Simulation summary

crystal	system	theory	remark	result
an O vacancy with 2 N in place of 2 O beside it near the interface of SiO2 on the polar faces of GaN	0.7 Å into the amorphous SiO2 from interface 1, the Ga face, (0001), of GaN against SiO2	DFT-HSE06	one site in one model; involves a charge at which two N have bonded as N2 or its anion; its depth differs with its charge; this method missed its lab check	isotropic N-14 hyperfine coupling of the atom with the most spin (charge state +3) 29.0 MHz
nitrogen dangling bond with three Ga neighbours plus an added F atom, near the interface of Si3N4 grown on the polar faces of GaN	1.0 Å into the GaN from interface 2, the N face, (000-1), of GaN against Si3N4	DFT-HSE06	one site in one model; the passivant doesn't stay bonded at the defect; the defect moves or rebonds away from this site; its depth differs with its charge; this method missed its lab check	isotropic N-14 hyperfine coupling of the atom with the most spin (charge state -1) 27.3 MHz
vacant Al site close to the coherent, pseudomorphic Al0.25Ga0.75N/GaN(0001) interface	4.2 Å into the Al0.25Ga0.75N from interface 1, the Ga face, (0001), of GaN against Al0.25Ga0.75N, at a site bonded to 4 N	DFT-HSE06	one site in one model; this method missed its lab check	isotropic N-14 hyperfine coupling of the atom with the most spin (charge state -2) 37.8 MHz
N on O's site near the interface of amorphous Al2O3 on amorphous InGa3Zn2O8	5.2 Å into the amorphous Al2O3 from interface 1, at a site bonded to 4 Al	DFT-HSE06	one site in one model; this method missed its lab check	isotropic N-14 hyperfine coupling of the atom with the most spin (charge state +3) 18.8 MHz
N on O's site near the interface of amorphous HfO2 on amorphous InGaZn4O7	0.7 Å into the amorphous HfO2 from interface 2, at a site bonded to 3 Hf	DFT-HSE06	one site in one model; this method missed its lab check	isotropic N-14 hyperfine coupling of the atom with the most spin (charge state 0) 27.4 MHz
V_Ga close to the coherent Al0.5Ga0.5N/GaN(0001) heterointerface, Al0.5Ga0.5N strained to GaN	6.2 Å into the GaN from interface 1, the Ga face, (0001), of GaN against Al0.5Ga0.5N, at a site bonded to 4 N	DFT-HSE06	one site in one model; this method missed its lab check	isotropic N-14 hyperfine coupling of the atom with the most spin (charge state -2) 38.4 MHz
an O vacancy with added NH near the interface of HfO2/SiO2 on Si(001) (model 2)	0.0 Å into the Si from interface 1, the upper (001) face of Si against SiO2	DFT-HSE06	one site in one model; the passivant doesn't stay bonded at the defect; this method missed its lab check	isotropic N-14 hyperfine coupling of the atom with the most spin (charge state +1) 7.0 MHz
interstitial O near the interface of Al2SiO5 on GaN(0001)	1.3 Å into the GaN from interface 2, the N face, (000-1), of GaN against Al2SiO5, bonded to 4 Ga at charge +2, bonded to 3 Ga at charge -2	DFT-HSE06	one site in one model; the defect moves or rebonds away from this site; its depth differs with its charge; this method missed its lab check	isotropic N-14 hyperfine coupling of the atom with the most spin (charge state +2) 40.1 MHz
O vacancy with added N near the interface of amorphous SiO2 on monolayer MoS2	1.8 Å into the amorphous SiO2 from interface 1	HSE06+D3(BJ)	one site in one model; this method missed its lab check	isotropic N-14 hyperfine coupling of the atom with the most spin (charge state 0) 22.7 MHz